Calculated properties

gas-phase dissociative electron attachment e⁻ + BH2(OMe) → BH(OMe)⁻ + H; B2GP-PLYP-D3(BJ)//ωB97X-D3(BJ) (remark: not checked against measurements); thermochemical threshold energy at 0 K: 4.38 eV
reaction Cu(NH$_{3}$)(g) + e⁻ → Cu⁻(g) + NH$_{3}$⁺(g) + e⁻; PBE0-D3(BJ)//ωB97X-D3(BJ) (remark: not checked against measurements); thermochemical threshold energy at 0 K: 9.44 eV
dissociative electron attachment to gas-phase AlF(OH)$_{2}$ producing AlF(OH)⁻ and OH; r2SCAN-D4//ωB97X-D3(BJ) (remark: not checked against measurements); thermochemical threshold energy at 0 K: 3.79 eV
gas-phase dissociative electron attachment e⁻ + Al(NMe2) → Al + NMe2⁻; r2SCAN-D4//ωB97X-D3(BJ) (remark: not checked against measurements); thermochemical threshold energy at 0 K: 3.13 eV
the gas-phase dissociative electron attachment e⁻ + TiCl3(O2CH) → TiCl2(O2CH)⁻ + Cl; B2GP-PLYP-D3(BJ)//ωB97X-D3(BJ) (remark: not checked against measurements); thermochemical threshold energy at 0 K: 1.84 eV
the gas-phase ion-pair formation e⁻ + Ge(dmamp)2 → Ge(dmamp)⁺ + dmamp⁻ + e⁻, dmamp: 1-dimethylamino-2-methyl-2-propoxo; B2GP-PLYP-D3(BJ)//ωB97X-D3(BJ) (remark: not checked against measurements); thermochemical threshold energy at 0 K: 7.35 eV
the gas-phase ion-pair formation e⁻ + C2F5CH2OH → CF3CF2CHOH⁺ + H⁻ + e⁻, parent molecule: 2,2,3,3,3-pentafluoro-1-propanol; r2SCAN-D4//ωB97X-D3(BJ) (remark: not checked against measurements); thermochemical threshold energy at 0 K: 11.39 eV
gas-phase DEA pathway from GeH(NH$_{2}$)$_{3}$ to the fragment anion NH$_{2}$⁻ and its neutral counterpart GeH(NH$_{2}$)$_{2}$; ωB97M-V//ωB97X-D3(BJ) (remark: not checked against measurements); thermochemical threshold energy at 0 K: 3.03 eV
polar dissociation of an isolated Ir(CO)(PH$_{3}$) molecule to Ir(CO)⁻ and PH$_{3}$⁺ by electron impact; ωB97M-V//ωB97X-D3(BJ) (remark: not checked against measurements; unsure, as CCSD(T) disagrees; includes a large, rough spin-orbit shift); thermochemical threshold energy at 0 K: 10.72 eV
the gas-phase ion-pair formation e⁻ + MoCl4(PMe3) → MoCl3(PMe3)⁺ + Cl⁻ + e⁻; r2SCAN-D4//ωB97X-D3(BJ) (remark: not checked against measurements); thermochemical threshold energy at 0 K: 6.31 eV
gas-phase dissociative ionization e⁻ + BMe(NEt2) → B(NEt2) + CH3⁺ + 2 e⁻; PBE0-D3(BJ)//ωB97X-D3(BJ) (remark: not checked against measurements); thermochemical threshold energy at 0 K: 13.13 eV
gas-phase dissociative ionization e⁻ + PhNHMe → C7H8N (SMILES C[N]c1ccccc1) + H⁺ + 2 e⁻, parent molecule: N-methylaniline; ωB97M-V//ωB97X-D3(BJ); thermochemical threshold energy at 0 K: 17.22 eV
the gas-phase ion-pair formation e⁻ + BCl2(OSiMe3) → BCl(OSiMe3)⁺ + Cl⁻ + e⁻; r2SCAN-D4//ωB97X-D3(BJ) (remark: not checked against measurements); thermochemical threshold energy at 0 K: 7.50 eV
electron-attachment-induced cleavage of vapor-phase Al(O)H into neutral AlH and the atomic oxygen anion; B2GP-PLYP-D3(BJ)//ωB97X-D3(BJ) (remark: not checked against measurements); thermochemical threshold energy at 0 K: 3.89 eV
dissociative ionization of gaseous H$_{2}$CN into HCN + H⁺ + 2 e⁻ by electron impact, parent molecule: methaniminyl radical; B2GP-PLYP-D3(BJ)//ωB97X-D3(BJ) (remark: not checked against measurements); thermochemical threshold energy at 0 K: 14.59 eV
F⁻ + WF$_{4}$Cl⁺ ion-pair channel of gas-phase WF$_{5}$Cl under electron impact; r2SCAN-D4//ωB97X-D3(BJ) (remark: not checked against measurements); thermochemical threshold energy at 0 K: 10.28 eV